{"formula": "SiMe3(NMe2) adsorbed on α-cristobalite SiO2(101) with 4.9 single silanols per nm²", "case": "coverage 0.61 per nm², intact", "xc": "HSE06-D3//r2SCAN+rVV10", "remark": "the same calculation in r2SCAN+rVV10 missed its lab check", "adsorption energy (negative if bound) [eV]": -1.05}